Calculated properties

| crystal | space group | theory | result | experiment |
|---|---|---|---|---|
| orthorhombic TeO<sub>3</sub> | No. 62 | r2SCAN+rVV10 | calculated minimum direct band gap 2.02 eV | - |
| wurtzite ZnO | - | HSE06 | calculated minimum direct band gap 2.53 eV | band gap = 3.2 eV (wurtzite) |
| tetragonal BaAcFe<sub>2</sub>O<sub>5</sub> | No. 123 | r2SCAN | calculated minimum direct band gap 0.60 eV | - |
| rhombohedral Cu<sub>2</sub>Mg<sub>11</sub>S<sub>12</sub> | No. 166 | r2SCAN | calculated minimum direct band gap 2.21 eV | - |
| monoclinic Ca<sub>2</sub>PbTiO<sub>6</sub> | No. 14 | r2SCAN | calculated minimum direct band gap 2.53 eV | - |
| Ruddlesden-Popper Ba2SnO4 | I4/mmm | HSE06 | calculated minimum direct band gap 4.72 eV | - |
| calcium ferrite-type CaAl2O4 | Pnma | HSE06 | calculated minimum direct band gap 6.75 eV | - |
| tetragonal TiO<sub>2</sub> | No. 139 | r2SCAN | calculated minimum direct band gap 2.79 eV | TiO2 (anatase, I41/amd): smallest direct gap = 3.5 eV |
| monoclinic Ga<sub>2</sub>Ti<sub>2</sub>O<sub>7</sub> | No. 12 | r2SCAN | calculated minimum direct band gap 2.95 eV | - |
| rhombohedral BiMgZnInO<sub>6</sub> | No. 146 | HSE06 | calculated minimum direct band gap 2.41 eV; calculated SOC-corrected band gap 2.36 eV | - |
| double perovskite NaCa<sub>2</sub>IO<sub>6</sub> | - | r2SCAN | calculated minimum direct band gap 3.85 eV | - |
| rhombohedral KLaO<sub>2</sub> | No. 166 | HSE06 | calculated minimum direct band gap 5.23 eV; calculated SOC-corrected band gap 5.15 eV | - |
| pyrochlore Tl<sub>2</sub>Ge<sub>2</sub>O<sub>7</sub> | - | HSE06 | calculated minimum direct band gap 1.41 eV; calculated SOC-corrected band gap 1.34 eV | - |
| Mg2ZnSeS2 | Cmc21 | HSE06 | calculated minimum direct band gap 3.81 eV; calculated SOC-corrected band gap 3.74 eV | - |
| monoclinic BiScHf<sub>2</sub>O<sub>8</sub> | No. 3 | PBEsol | calculated minimum direct band gap 1.85 eV | - |
| LiPt2AlO6 | R3 | r2SCAN | calculated minimum direct band gap 2.48 eV | - |